Task: estimate the r2SCAN+rVV10//rev-vdW-DF2 result for the reaction Ni(tmeda)Cl2* + SiH3* → Ni(tmeda)Cl* + SiH3Cl* on Si-terminated NiSi2(111) (tmeda: tetramethylethylenediamine) (remark: this method puts whole depositions too far uphill).
Answer: ΔE_r (each adsorbed species calculated separately) -0.52 eV

Task: estimate the HSE06 + Boltzmann transport with a constant mean free path result for the Y-Pd-Zn compound YPdZn [#189] (at the r2SCAN equilibrium geometry) (remark: not checked against measurements).
Answer: three-axis average of the transverse orbital MR at a field-mean free path product of 100 T nm 2.8 %, three-axis average of the transverse orbital MR at a field-mean free path product of 1000 T nm 57 %, orbital Δρ_∥/ρ_0 averaged over three axes at Bℓ = 100 T·nm 1.6 % and orbital Δρ_∥/ρ_0 averaged over three axes at Bℓ = 1000 T·nm 27 %